Simulation summary

formula & space group & method & remark & maximum phonon frequency [cm-1] \\
\hline
triclinic Bi$_{2}$FePd$_{3}$O$_{8}$ & P$\bar{1}$ & r²SCAN+U & may be too low, without LO-TO splitting & 651 \\